Relaxed structures from a DFT study of Al(CH3)2Cl adsorbed on Al/Ni-terminated NiAl(110) precovered with 2.4 dmap per nm²

They can include metastable forms and reference structures, such as a clean host or a free molecule. Learned potentials proposed many of the starting structures, and made any amorphous part.

A slab (Al57C22ClH54N4Ni56O4), relaxed in rev-vdW-DF2 with the first 56 atoms held:
198
Lattice="14.112 0 0 -4.704 11.6418 0 0 0 27.5" pbc="T T F"
Ni 0 0 6
Ni 7.056 0 6
Al 4.704 0.832 6
Al 11.76 0.832 6
Ni 2.352 1.663 6
Ni 9.408 1.663 6
Al 0 2.495 6
Al 7.056 2.495 6
Ni 4.704 3.326 6
Ni 11.76 3.326 6
Al 2.352 4.158 6
Al 9.408 4.158 6
Ni 0 4.989 6
Ni 7.056 4.989 6
Al -2.352 5.821 6
Al 4.704 5.821 6
Ni 2.352 6.652 6
Ni 9.408 6.652 6
Al 0 7.484 6
Al 7.056 7.484 6
Ni -2.352 8.316 6
Ni 4.704 8.316 6
Al 2.352 9.147 6
Al 9.408 9.147 6
Ni 0 9.979 6
Ni 7.056 9.979 6
Al -2.352 10.81 6
Al 4.704 10.81 6
Ni 3.528 0 8.037
Ni 10.584 0 8.037
Al 1.176 0.832 8.037
Al 8.232 0.832 8.037
Ni 5.88 1.663 8.037
Ni 12.936 1.663 8.037
Al 3.528 2.495 8.037
Al 10.584 2.495 8.037
Ni 1.176 3.326 8.037
Ni 8.232 3.326 8.037
Al -1.176 4.158 8.037
Al 5.88 4.158 8.037
Ni 3.528 4.989 8.037
Ni 10.584 4.989 8.037
Al 1.176 5.821 8.037
Al 8.232 5.821 8.037
Ni -1.176 6.652 8.037
Ni 5.88 6.652 8.037
Al 3.528 7.484 8.037
Al 10.584 7.484 8.037
Ni 1.176 8.316 8.037
Ni 8.232 8.316 8.037
Al -1.176 9.147 8.037
Al 5.88 9.147 8.037
Ni -3.528 9.979 8.037
Ni 3.528 9.979 8.037
Al 1.176 10.81 8.037
Al 8.232 10.81 8.037
Al 4.712 0.831 10.036
Al 11.758 0.826 10.029
Ni 9.438 1.686 10.04
Al 7.056 2.492 10.027
Ni 4.681 3.317 10.029
Ni -0.016 5.007 10.021
Al 4.678 5.813 10.04
Ni 2.355 6.659 10.05
Al -0.01 7.492 10.01
Ni -2.344 8.338 10.042
Ni 7.086 9.959 10.05
Al 4.731 10.819 10.014
Ni -4.697 11.629 10.015
Ni 2.375 1.679 10.128
Al 0.009 2.492 10.082
Ni 11.745 3.33 10.123
Al 2.343 4.152 10.067
Al 9.401 4.157 10.053
Ni 7.044 5.001 10.059
Al -2.353 5.836 10.082
Ni 9.394 6.648 10.097
Al 7.049 7.477 10.073
Ni 4.684 8.3 10.051
Al 2.344 9.142 10.1
Al 9.42 9.139 10.053
Ni 0.009 9.964 10.077
Al -2.331 10.811 10.061
Ni 2.342 11.616 10.07
Ni 5.872 1.649 11.927
Ni 12.872 1.599 11.928
Ni 8.23 3.314 11.945
Ni 3.644 9.986 11.914
Ni -1.051 11.587 11.929
Ni 10.603 0.001 11.957
Ni 1.165 3.417 12.003
Ni 3.514 4.974 11.976
Ni 10.459 5.06 11.959
Ni 5.765 6.64 11.952
Ni -1.148 6.818 11.972
Ni 1.047 8.324 11.953
Ni 8.238 8.331 12.024
Ni -3.477 9.978 11.963
Al 1.174 0.771 12.133
Al 8.248 0.845 12.078
Al 5.863 4.144 12.1
Al -1.158 4.204 12.146
Al 1.135 5.852 12.122
Al 5.917 9.134 12.143
Al 10.58 7.523 12.171
Al 8.258 10.8 12.183
Al 8.149 5.84 12.319
Al 3.434 7.51 12.423
Al 1.26 10.803 12.485
Al 10.542 2.429 12.634
Al 3.647 2.504 12.674
Al -1.219 9.223 12.915
O 11.541 3.962 13.433
O 2.007 1.78 13.497
O 1.679 10.789 14.23
H 3.621 10.084 14.325
Al 8.409 8.162 14.444
H 1.309 8.46 14.543
H 3.092 5.45 14.551
O -1.379 9.566 14.636
H 9.773 0.074 14.745
H 4.212 0.429 14.75
H 8.116 1.891 14.744
N 3.175 7.551 14.652
H 5.766 1.248 14.784
C 11.349 4.316 14.835
Cl 7.64 5.917 14.822
H -1.468 6.034 14.757
H 1.52 6.239 14.777
C 1.874 1.64 14.934
N 10.211 2.133 14.888
N 4.128 2.562 14.879
H 0.056 2.754 14.887
H 6.019 3.481 14.861
H 10.419 4.907 14.886
H 5.154 6.868 14.948
H 10.794 7.086 14.892
C 2.674 10.071 14.919
H 11.488 0.462 14.958
H -0.188 0.995 15
H 8.647 3.563 15.01
H 4.959 8.629 14.998
H 4.674 4.609 15.093
C 2.58 6.27 15.071
C 2.24 8.609 15.113
H 2.214 0.622 15.18
C 4.758 1.264 15.207
C 10.473 0.736 15.271
C 8.841 2.518 15.28
H -0.665 4.553 15.334
C 4.498 7.68 15.288
C 10.134 7.838 15.348
H 6.499 9.86 15.273
C 0.436 1.832 15.352
C 5.045 3.614 15.35
H 2.404 3.674 15.355
C -1.604 5.126 15.361
H -3.401 8.767 15.397
C 2.812 2.668 15.537
H 12.157 2.475 15.559
C 11.194 3 15.566
H -0.115 7.526 15.732
C 7.397 9.369 15.668
C -0.924 9.536 15.971
H 0.02 10.114 16.022
H 8.102 10.167 15.967
H 7.859 0.155 16.153
H 2.653 6.155 16.17
H 2.026 8.415 16.182
H 4.787 1.117 16.303
H -2.695 10.742 16.285
C 2.924 10.733 16.274
H 10.368 0.601 16.364
H 0.346 1.911 16.447
H 8.709 2.39 16.372
H 5.185 3.539 16.445
H -1.803 5.426 16.401
H 9.896 7.497 16.374
H 4.404 7.645 16.391
C -0.691 8.106 16.461
H 2.91 2.511 16.629
H 10.902 3.17 16.621
H -1.658 7.612 16.607
H 7.121 8.822 16.587
H 3.757 10.248 16.808
C -1.952 10.231 16.915
H 2.02 10.656 16.898
H -0.152 8.1 17.422
H -2.514 9.457 17.49
N -1.382 11.219 17.836
H 1.546 0.703 17.871
H 0.399 10.163 18.241
C 2.254 0.239 18.571
C -0.443 10.623 18.775
H 2.674 1.023 19.22
H -3.026 11.174 19.213
H -0.92 9.839 19.41
H -0.04 11.402 19.438

A slab (Al57C22ClH54N4Ni56O4), relaxed in rev-vdW-DF2 with the first 56 atoms held:
198
Lattice="14.112 0 0 -4.704 11.6418 0 0 0 27.5" pbc="T T F"
Ni 0 0 6
Ni 7.056 0 6
Al 4.704 0.832 6
Al 11.76 0.832 6
Ni 2.352 1.663 6
Ni 9.408 1.663 6
Al 0 2.495 6
Al 7.056 2.495 6
Ni 4.704 3.326 6
Ni 11.76 3.326 6
Al 2.352 4.158 6
Al 9.408 4.158 6
Ni 0 4.989 6
Ni 7.056 4.989 6
Al -2.352 5.821 6
Al 4.704 5.821 6
Ni 2.352 6.652 6
Ni 9.408 6.652 6
Al 0 7.484 6
Al 7.056 7.484 6
Ni -2.352 8.316 6
Ni 4.704 8.316 6
Al 2.352 9.147 6
Al 9.408 9.147 6
Ni 0 9.979 6
Ni 7.056 9.979 6
Al -2.352 10.81 6
Al 4.704 10.81 6
Ni 3.528 0 8.037
Ni 10.584 0 8.037
Al 1.176 0.832 8.037
Al 8.232 0.832 8.037
Ni 5.88 1.663 8.037
Ni 12.936 1.663 8.037
Al 3.528 2.495 8.037
Al 10.584 2.495 8.037
Ni 1.176 3.326 8.037
Ni 8.232 3.326 8.037
Al -1.176 4.158 8.037
Al 5.88 4.158 8.037
Ni 3.528 4.989 8.037
Ni 10.584 4.989 8.037
Al 1.176 5.821 8.037
Al 8.232 5.821 8.037
Ni -1.176 6.652 8.037
Ni 5.88 6.652 8.037
Al 3.528 7.484 8.037
Al 10.584 7.484 8.037
Ni 1.176 8.316 8.037
Ni 8.232 8.316 8.037
Al -1.176 9.147 8.037
Al 5.88 9.147 8.037
Ni -3.528 9.979 8.037
Ni 3.528 9.979 8.037
Al 1.176 10.81 8.037
Al 8.232 10.81 8.037
Ni 14.104 0.003 10.045
Al 4.705 0.817 10.012
Ni 2.354 1.667 9.994
Al 0.023 2.512 9.994
Al 2.361 4.153 10.041
Al 9.41 4.166 10.038
Ni 2.366 6.611 10.047
Ni -2.328 8.312 10.05
Ni 4.683 8.286 10.002
Al 2.357 9.135 10.022
Al 9.416 9.153 10.031
Al 4.698 10.797 10.045
Ni 2.33 11.611 9.994
Al 11.76 0.84 10.112
Ni 9.439 1.674 10.091
Al 7.047 2.481 10.053
Ni 4.718 3.318 10.059
Ni 11.77 3.323 10.066
Ni -0.008 4.999 10.133
Al -2.351 5.826 10.061
Al 4.686 5.793 10.059
Ni 9.377 6.649 10.1
Al 0.011 7.489 10.069
Al 7.053 7.486 10.1
Ni 7.067 10.016 10.098
Al -2.337 10.808 10.062
Ni 7.049 5 10.166
Ni 0.031 9.987 10.17
Ni 3.579 0.063 11.937
Ni 13.086 1.758 11.918
Ni 1.199 3.289 11.913
Ni 8.245 3.325 11.922
Ni 1.272 8.312 11.931
Ni 3.461 9.949 11.949
Al 8.162 0.807 12.044
Ni 5.824 1.539 11.953
Ni 10.571 4.994 11.961
Ni 5.782 6.588 11.957
Ni -1.236 6.771 11.987
Ni 8.282 8.441 11.958
Ni -3.556 9.996 11.959
Ni 5.841 11.541 11.991
Al 1.226 0.823 12.137
Al 3.52 2.474 12.139
Ni 3.496 4.926 12.071
Al 5.822 9.101 12.081
Al -1.177 4.176 12.244
Al 1.196 5.814 12.208
Al 3.522 7.455 12.203
Al 10.58 7.531 12.155
Al -1.205 9.196 12.242
Al 10.595 2.561 12.266
Al 5.87 4.069 12.28
Al 8.271 5.807 12.371
Al 8.237 10.885 12.383
Al 1.264 10.796 12.799
O -0.317 5.494 13.46
O 10.397 1.276 13.581
O -0.173 9.84 13.7
O 7.847 6.597 13.908
H 12.904 1.528 14.524
Al 3.65 4.328 14.47
N 8.027 11.078 14.576
H 8.233 0.574 14.736
Cl 5.973 3.906 14.692
H 7.54 9.046 14.704
H 9.774 9.908 14.712
H 6.131 10.124 14.662
H 1.067 3.864 14.813
H -2.064 6.677 14.828
H 3.674 9.808 14.758
H 0.628 0.025 14.861
C 10.822 1.115 14.931
H 3.837 1.776 14.918
H 9.891 5.268 14.95
C -0.192 5.61 14.918
N 1.891 10.914 14.971
C 12.299 0.775 15.067
H 6.68 1.384 15.065
H 0.584 6.379 15.075
H 2.239 8.816 15.051
C -0.285 9.768 15.139
C 7.145 10.003 15.069
C 9.371 10.836 15.139
H 2.144 2.192 15.215
H -2.362 9.2 15.174
H -2.06 10.963 15.215
C 7.302 0.515 15.317
C 3.175 2.559 15.321
H 11.07 3.232 15.324
C 8.247 6.625 15.274
H 4.1 6.715 15.343
C 2.734 9.755 15.328
H 10.229 0.284 15.358
H -0.582 3.539 15.367
C 0.252 4.254 15.433
H 8.372 4.489 15.438
H 8.907 7.509 15.425
H 6.238 7.318 15.493
H 0.05 8.766 15.46
H 4.817 0.194 15.559
H 9.437 2.611 15.633
C 9.017 5.359 15.612
C -1.485 6.098 15.572
C -1.713 9.986 15.581
C 10.505 2.376 15.722
C 3.435 5.902 15.672
H 2.415 6.311 15.696
C 0.61 10.863 15.695
H -2.105 5.215 15.849
H 12.553 0.833 16.145
C 6.986 6.842 16.146
H 7.125 9.984 16.172
H 9.314 10.76 16.241
H 7.548 0.532 16.396
H 3.399 2.66 16.401
H 6.562 5.858 16.442
H 2.943 9.759 16.416
H 0.592 4.293 16.476
H 10.857 7.631 16.641
H 9.356 5.336 16.658
H 3.714 5.627 16.706
N -1.26 6.966 16.737
H -1.78 9.963 16.679
H 10.753 2.251 16.788
H 0.777 10.71 16.78
H 5.273 8.598 17.067
H 0.682 6.334 17.308
N 7.163 7.705 17.32
C -2.532 7.253 17.378
C -0.325 6.45 17.729
C 5.862 8.093 17.848
H 11.143 6.346 17.854
H 8.972 6.882 18.016
H -0.646 5.473 18.16
H 5.265 7.223 18.206
H -2.398 8.016 18.161
C 7.955 7.082 18.368
H -0.258 7.174 18.554
H 7.514 6.119 18.72
H 5.996 8.787 18.693
H 8.023 7.762 19.23

A slab (Al57C22ClH54N4Ni56O4), relaxed in rev-vdW-DF2 with the first 56 atoms held:
198
Lattice="14.112 0 0 -4.704 11.6418 0 0 0 27.5" pbc="T T F"
Ni 0 0 6
Ni 7.056 0 6
Al 4.704 0.832 6
Al 11.76 0.832 6
Ni 2.352 1.663 6
Ni 9.408 1.663 6
Al 0 2.495 6
Al 7.056 2.495 6
Ni 4.704 3.326 6
Ni 11.76 3.326 6
Al 2.352 4.158 6
Al 9.408 4.158 6
Ni 0 4.989 6
Ni 7.056 4.989 6
Al -2.352 5.821 6
Al 4.704 5.821 6
Ni 2.352 6.652 6
Ni 9.408 6.652 6
Al 0 7.484 6
Al 7.056 7.484 6
Ni -2.352 8.316 6
Ni 4.704 8.316 6
Al 2.352 9.147 6
Al 9.408 9.147 6
Ni 0 9.979 6
Ni 7.056 9.979 6
Al -2.352 10.81 6
Al 4.704 10.81 6
Ni 3.528 0 8.037
Ni 10.584 0 8.037
Al 1.176 0.832 8.037
Al 8.232 0.832 8.037
Ni 5.88 1.663 8.037
Ni 12.936 1.663 8.037
Al 3.528 2.495 8.037
Al 10.584 2.495 8.037
Ni 1.176 3.326 8.037
Ni 8.232 3.326 8.037
Al -1.176 4.158 8.037
Al 5.88 4.158 8.037
Ni 3.528 4.989 8.037
Ni 10.584 4.989 8.037
Al 1.176 5.821 8.037
Al 8.232 5.821 8.037
Ni -1.176 6.652 8.037
Ni 5.88 6.652 8.037
Al 3.528 7.484 8.037
Al 10.584 7.484 8.037
Ni 1.176 8.316 8.037
Ni 8.232 8.316 8.037
Al -1.176 9.147 8.037
Al 5.88 9.147 8.037
Ni -3.528 9.979 8.037
Ni 3.528 9.979 8.037
Al 1.176 10.81 8.037
Al 8.232 10.81 8.037
Ni 14.105 0.003 10.041
Al 4.701 0.823 10.02
Ni 2.36 1.666 10.001
Al 0.027 2.51 10.001
Al 9.424 4.168 10.043
Al -2.344 5.828 10.043
Al 4.686 5.791 10.048
Ni -2.346 8.338 10.004
Ni 4.676 8.284 9.997
Al 2.346 9.132 10.029
Al 9.403 9.155 10.039
Al 4.685 10.792 10.041
Ni 2.321 11.612 10.004
Al 11.762 0.838 10.102
Ni 9.436 1.671 10.087
Al 7.048 2.483 10.054
Ni 4.714 3.322 10.063
Ni 11.783 3.321 10.054
Al 2.366 4.157 10.056
Ni 2.368 6.611 10.051
Ni 9.388 6.651 10.106
Al 0.011 7.491 10.059
Al 7.059 7.488 10.091
Ni 7.061 10.015 10.106
Al -2.339 10.817 10.071
Ni 0.002 4.999 10.162
Ni 7.051 4.997 10.153
Ni 0.027 9.99 10.175
Ni 13.068 1.749 11.918
Ni 1.223 3.254 11.912
Ni 8.262 3.329 11.914
Ni 5.794 6.594 11.932
Ni -1.213 6.731 11.941
Ni 1.245 8.292 11.943
Ni 3.579 0.077 11.95
Ni 5.829 1.557 11.958
Ni 10.62 5.003 11.962
Ni 8.275 8.417 11.975
Ni -3.569 9.988 11.958
Ni 3.438 9.951 11.959
Ni 5.84 11.539 11.964
Al 8.169 0.81 12.054
Ni 3.53 4.952 12.083
Al 10.618 7.532 12.133
Al 5.808 9.093 12.069
Al 1.213 0.81 12.156
Al 3.538 2.493 12.187
Al 10.617 2.548 12.249
Al 3.519 7.463 12.204
Al -1.215 9.167 12.223
Al 5.893 4.078 12.286
Al -1.154 4.177 12.287
Al 1.209 5.806 12.265
Al 8.28 5.809 12.342
Al 8.214 10.866 12.393
Al 1.229 10.807 12.791
O 10.265 1.252 13.545
O -0.077 5.187 13.585
O -0.225 9.837 13.687
O 8.11 6.71 13.88
H 12.737 1.43 14.528
Al 3.861 4.693 14.526
H 5.95 10.058 14.56
N 7.857 10.989 14.583
H 8.091 0.691 14.726
Cl 6.18 4.137 14.688
H 10.407 5.48 14.668
H 7.34 8.957 14.691
H 9.599 9.821 14.764
H 3.525 9.913 14.85
C 10.649 1.036 14.904
H 0.543 2.95 14.859
H -2.22 10.994 14.94
H 6.531 1.51 14.977
C 0.133 5.077 15.024
C 6.937 9.922 15.023
N 1.745 11.038 14.952
H -4.269 11.577 14.971
C 12.122 0.686 15.064
H 3.104 2.185 15.079
H -1.171 6.798 15.094
H 4.456 7.153 15.148
H 2.073 8.942 15.132
H -2.482 9.245 15.146
C -0.411 9.873 15.119
H -1.15 3.383 15.226
H 8.964 4.613 15.246
H 1.18 5.375 15.198
C 8.704 6.734 15.177
H 9.327 7.653 15.245
C 9.175 10.734 15.199
H 10.04 0.192 15.277
C 7.144 0.65 15.278
H 4.634 0.339 15.367
H 10.883 3.139 15.39
C -0.099 3.635 15.431
C 9.579 5.51 15.395
C 2.566 9.888 15.387
H -0.046 8.914 15.53
C -1.865 10.097 15.467
H 9.244 2.508 15.628
C 3.269 3.124 15.634
C 3.794 6.387 15.588
C 0.432 11.032 15.621
C 10.31 2.266 15.734
H 2.785 6.827 15.654
C -0.786 6.037 15.796
H 6.663 7.118 15.755
H 12.361 0.747 16.145
H 6.85 9.917 16.124
H 2.358 3.321 16.22
H -1.668 5.466 16.169
C 7.6 6.837 16.257
H 9.07 10.621 16.294
H 7.355 0.703 16.364
H 4.086 2.943 16.356
H 9.991 5.484 16.416
H 0.077 3.489 16.508
H 2.738 9.93 16.48
H 4.139 6.188 16.62
H -1.99 10.244 16.551
H 7.423 5.832 16.706
H 0.551 10.982 16.721
H 10.529 2.098 16.8
N -0.119 6.736 16.904
H -1.748 8.061 17.034
H 1.46 5.361 17.255
N 7.867 7.829 17.303
H 9.947 7.529 17.434
H 5.819 8.221 17.576
C -1.117 7.449 17.689
C 0.649 5.868 17.791
C 9.058 7.532 18.08
H -1.786 6.75 18.244
C 6.706 7.954 18.172
H 0.012 5.101 18.29
H -0.624 8.105 18.422
H 1.107 6.487 18.576
H 9.002 6.544 18.596
H 6.473 7.007 18.713
H 9.2 8.309 18.847
H 6.881 8.741 18.921

A slab (Al57C22ClH54N4Ni56O4), relaxed in rev-vdW-DF2 with the first 56 atoms held:
198
Lattice="14.112 0 0 -4.704 11.6418 0 0 0 27.5" pbc="T T F"
Ni 0 0 6
Ni 7.056 0 6
Al 4.704 0.832 6
Al 11.76 0.832 6
Ni 2.352 1.663 6
Ni 9.408 1.663 6
Al 0 2.495 6
Al 7.056 2.495 6
Ni 4.704 3.326 6
Ni 11.76 3.326 6
Al 2.352 4.158 6
Al 9.408 4.158 6
Ni 0 4.989 6
Ni 7.056 4.989 6
Al -2.352 5.821 6
Al 4.704 5.821 6
Ni 2.352 6.652 6
Ni 9.408 6.652 6
Al 0 7.484 6
Al 7.056 7.484 6
Ni -2.352 8.316 6
Ni 4.704 8.316 6
Al 2.352 9.147 6
Al 9.408 9.147 6
Ni 0 9.979 6
Ni 7.056 9.979 6
Al -2.352 10.81 6
Al 4.704 10.81 6
Ni 3.528 0 8.037
Ni 10.584 0 8.037
Al 1.176 0.832 8.037
Al 8.232 0.832 8.037
Ni 5.88 1.663 8.037
Ni 12.936 1.663 8.037
Al 3.528 2.495 8.037
Al 10.584 2.495 8.037
Ni 1.176 3.326 8.037
Ni 8.232 3.326 8.037
Al -1.176 4.158 8.037
Al 5.88 4.158 8.037
Ni 3.528 4.989 8.037
Ni 10.584 4.989 8.037
Al 1.176 5.821 8.037
Al 8.232 5.821 8.037
Ni -1.176 6.652 8.037
Ni 5.88 6.652 8.037
Al 3.528 7.484 8.037
Al 10.584 7.484 8.037
Ni 1.176 8.316 8.037
Ni 8.232 8.316 8.037
Al -1.176 9.147 8.037
Al 5.88 9.147 8.037
Ni -3.528 9.979 8.037
Ni 3.528 9.979 8.037
Al 1.176 10.81 8.037
Al 8.232 10.81 8.037
Al 4.717 0.836 10.04
Al 11.787 0.848 10.01
Ni 9.411 1.644 10.033
Al 0.011 2.494 10.047
Ni 11.761 3.327 10.014
Al 9.407 4.164 10.042
Al 4.696 5.807 10.048
Al 11.74 5.81 10.034
Ni 2.311 6.641 10.049
Ni 9.392 6.646 10.031
Al 7.065 7.474 10.036
Al 9.397 9.146 10.04
Ni 7.034 9.981 10.048
Ni 0.008 0.001 10.058
Ni 7.1 0.009 10.06
Ni 2.373 1.674 10.103
Al 7.06 2.502 10.058
Ni 4.687 3.315 10.06
Al 2.339 4.149 10.051
Ni 0.005 5.011 10.067
Al -0.006 7.488 10.079
Ni -2.33 8.329 10.073
Ni 4.709 8.338 10.097
Al 2.361 9.149 10.081
Ni -0.014 9.963 10.084
Al -2.364 10.838 10.051
Al 4.704 10.804 10.096
Ni 7.065 4.995 10.159
Ni 10.666 0.109 11.905
Ni 8.291 3.312 11.934
Ni -1.245 6.549 11.937
Ni 5.888 6.691 11.909
Ni 3.541 0.057 11.956
Ni 5.871 1.704 11.958
Ni 12.956 1.661 11.965
Ni 1.179 3.295 11.967
Ni 3.506 4.907 11.954
Ni 10.528 4.989 11.984
Ni 1.256 8.269 12.001
Ni 8.212 8.271 11.963
Ni -3.567 9.984 11.963
Ni 3.5 10.005 12.043
Al 10.61 2.53 12.139
Al -1.193 4.119 12.12
Al 3.514 7.381 12.108
Al 10.559 7.48 12.071
Al 8.221 10.79 12.136
Al 1.185 10.868 12.091
Al -1.272 9.277 12.178
Al 1.167 0.814 12.303
Al 5.877 4.154 12.264
Al 5.935 9.113 12.252
Al 8.235 0.867 12.372
Al 1.169 5.74 12.404
Al 3.522 2.475 12.681
Al 8.293 5.854 12.702
O -0.354 8.286 13.406
O 6.865 4.971 13.713
O 4.845 9.442 13.699
H 5.755 11.208 14.252
O 3.38 2.539 14.459
H 8.812 8.406 14.64
N 8.258 0.733 14.685
H 9.051 2.664 14.732
H -1.264 5.745 14.736
N 0.845 5.96 14.717
C 5.135 10.405 14.714
H 6.155 0.471 14.778
H 6.696 2.152 14.766
H 10.439 7.7 14.771
H 1.83 7.797 14.816
C -0.252 8.252 14.828
H 9.894 10.273 14.828
H 12.914 0.264 14.863
H 10.265 1.394 14.944
H -0.342 4.234 14.885
H 2.1 4.251 14.858
H 10.657 5.263 14.912
H 3.009 10.359 14.9
H -0.799 1.981 15.043
H 2.916 5.813 14.96
N 8.844 6.327 14.959
H -0.66 10.372 14.971
N 0.849 0.67 15.148
C 6.724 5.064 15.143
H 4.888 6.154 15.128
H 3.544 0.635 15.237
C 6.927 1.152 15.159
C 9.242 1.694 15.21
H 4.67 4.379 15.165
C -0.376 5.289 15.194
H 6.968 7.175 15.236
C 0.902 7.349 15.217
C 9.416 7.66 15.178
H -1.209 7.863 15.225
H 1.039 9.948 15.202
C 3.83 11.018 15.219
C 2.019 5.265 15.267
H -2.54 10.669 15.266
C 13.554 0.972 15.409
H 6.886 9.367 15.432
C 0.01 9.63 15.422
C -3.587 10.927 15.447
C 3.189 1.647 15.522
H 9.277 4.343 15.545
C 5.276 5.213 15.547
C 9.755 5.326 15.539
H 7.149 4.142 15.587
C 7.515 6.283 15.582
C 5.939 9.758 15.833
C 1.706 1.565 15.933
H 1.292 2.581 15.86
H 6.908 1.159 16.267
H 9.154 1.779 16.311
H -0.444 5.349 16.298
H 0.975 7.328 16.325
H 9.461 7.883 16.26
H 5.377 8.923 16.285
H 3.82 11.078 16.327
H 1.966 5.235 16.375
H 13.326 0.903 16.497
H 5.016 2.352 16.462
H -0.137 9.618 16.513
H -3.821 10.706 16.538
H 5.184 5.242 16.646
H 10.028 5.602 16.576
H 6.173 10.492 16.621
C 3.983 2.122 16.745
H 7.59 6.324 16.689
H 1.638 1.263 17.005
H 3.536 3.039 17.161
H 3.995 1.357 17.536
H 8.26 9.12 17.919
Cl -2.363 8.076 18.038
Al -3.465 9.82 18.64
C 8.706 9.636 18.782
H 8.216 10.618 18.88
H -1.401 11.324 18.959
H 1.834 0.559 19.466
C -2.375 11.218 19.457
H 8.449 9.049 19.68
H -2.169 10.944 20.506
